O6Pb2TiZr (P4mm, #99); DFT (PBE) (remark: doubtful); length of lattice vector c 4.430 angstrom
C2SiZr (P6_3mc, #186); PET-OMAD-S+D3(BJ) (machine-learned potential); mean atomic volume 13 Å³ per atom
Ga4Sb3P (P-43m); DFT (PBEsol); isotropic Poisson ratio (VRH) 0.253; hardness (Vickers, empirical estimate) 5.153 GPa; polycrystalline longitudinal elastic wave velocity v_l 4.392 km s⁻¹; polycrystalline transverse sound velocity 2.527 km s⁻¹; θ_D^el 281.2 K
MoSe3TeW (P3m1, #156); DFT-LDA (remark: doubtful: it includes the strain energy of another functional's geometry); formation energy per atom -0.5 eV per atom